{"compound": "the reaction Ru(PF2)2(PF3)* → Ru(PF2)2* + PF3* on Ru(0001)", "method": "r2SCAN+rVV10//rev-vdW-DF2", "remark": "this method puts whole depositions too far uphill; a ligand is bound by another atom than usual", "ΔE of reaction with adsorbates at infinite separation [eV]": 0.17}